Computed values

At the binary-encounter-Bethe (BEB) theory on G0W0 levels//ωB97X-D3(BJ) level, gaseous PdCpH (name: (cyclopentadienyl)hydridopalladium) (remark: not checked against measurements) shows a rate coefficient for ionization by electron impact (Maxwell–Boltzmann distribution, k_BT_e = 2 eV) of 1.1e-15 m³/s, a rate coefficient for ionization by electron impact (Maxwell–Boltzmann distribution, k_BT_e = 3 eV) of 6.5e-15 m³/s, a rate coefficient for ionization by electron impact (Maxwell–Boltzmann distribution, k_BT_e = 5 eV) of 3.4e-14 m³/s and a rate coefficient for ionization by electron impact (Maxwell–Boltzmann distribution, k_BT_e = 10 eV) of 1.5e-13 m³/s.

According to rev-vdW-DF2, the band of the skeletal bend at C bonded to O and Ru (mixed with the skeletal bend at Ru bonded to six C and O; the 2nd highest in wavenumber of 3 such; 2 modes per cell) at the reacting site after the step Ru(dmbd)(CO)3 → Ru(dmbd)(CO)2* + CO (dmbd = 2,3-dimethylbutadiene) on hydroxylated α-Al2O3(0001), with 15.3 bridging OH per nm² (1.4 nm² cell) (remark: such values missed their lab check in r2SCAN+rVV10; the product may have lower forms; less sure, as it couples to atoms that were held) has a harmonic band position averaged over modes with intensities as weights of 508 1/cm.

According to r2SCAN+rVV10, a silicon adatom on silver (110) has a nearest-neighbor Ag distance at the saddle point of the minimum-barrier hop of 2.42 angstrom, a transition-state height above the clean surface's topmost atom, for the lowest-barrier hop of 0.90 angstrom, an atoms-in-molecules (AIM) charge at the saddle point of the minimum-barrier hop of 0.21 e and an abs(ms) of the adatom from Hirshfeld partitioning, saddle point of the lowest-barrier hop of 0.00 μB.

At the DFT-r2SCAN level, a N-on-O substitution (N_O) in HfZrO₄ (HZO) [Pc] (on the O site with 2 Hf + 2 Zr neighbours at a mean 2.19 Å, net spin 0 μB at charge +7 and 1 μB at charge +6, in a metastable form at charge +6) (remark: it has rearranged away from the named sites; one charge is never the lowest (negative U); an unsure charge correction; a lower structure may be missing; the host also self-traps holes; such values missed their lab check) shows a FWHM at 0 K of the luminescence from hole capture by a centre of charge +6 of 0.54 eV.